Calculated properties

DFT-r2SCAN gives substitutional cobalt on the silicon site (Co_Si) in 4H-SiC (4H, Si(h) site, charge state -2, 3 unpaired electrons) a Co–C interatomic distance (3 closest C neighbours) of 2.00 Å, a spring constant along the Co–C axis for each of the 3 nearest C atoms of 7.1 eV/Å², an interatomic distance r(Co–C) to the 4th closest C atom of 2.01 Å and a spring constant along the line from cobalt to the 4th closest carbon atom of 7.0 eV/Å².